{"compound": "fluorinated w-ZnO(10-10), 11.9 F nm⁻²", "system": "F atom (in F6W; bonded to W; one of 2 alike) of reacted WF6 (split into F5W (on O and Zn) and F (on Zn)), surface coverage 0.75 nm⁻²", "method": "r2SCAN+rVV10", "remark": "the surface is metastable, as it has a lower form; other products may be lower", "interatomic distance between bonded F and W atoms [Å]": 1.84, "height relative to the topmost heavy atom of the surface before adsorption [Å]": 1.8}
{"compound": "pristine MgO (100) facet", "system": "F atom (in F5W; bonded to W, and to Mg of the surface; one of 3 alike) of the adsorbed product of the step WF6 → WF5* + F*, surface coverage 0.71 nm⁻²", "method": "r2SCAN+rVV10", "remark": "the product may have lower forms", "interatomic distance between bonded F and W atoms [Å]": 2.00, "adsorbate–substrate bond distance d(F–Mg) [Å]": 2.02, "height relative to the topmost heavy atom of the surface before adsorption [Å]": 2.1}
{"compound": "amorphous Si2N2O with surface densities of 1.7 NH2, 3.4 OH and 3.4 NH per nm²", "system": "F atom (bonded to W; one of 6 alike) of intact adsorbed WF6, surface coverage 0.85 nm⁻²", "method": "r2SCAN+rVV10", "remark": "one small patch, and a learned potential made the glass; the surface is metastable, as it has a lower form; a bond of the surface opens", "interatomic distance between bonded F and W atoms [Å]": 1.87, "height relative to the topmost heavy atom of the surface before adsorption [Å]": 1.4}